Simulation summary

Q: What does r2SCAN+D3(BJ)-ATM give for Sc6O (space group P-31m) (-4.5% uniaxial strain along [0001])?
A: The electronic density of states near the Fermi level (within about 0.2 eV) is 1.311 states/eV per atom, the energy relative to the unstrained structure is 15.78 meV per atom and the uniaxial stress σ (positive in tension) is -5.576 GPa.

Q: What does LDA give for tetragonal Au4Sc2Mg2B (space group I4/mmm) (fixed Mg2Sc2Ir4B cell)?
A: The electronic density of states near the Fermi level (within about 0.2 eV) is 0.542 states/eV per atom.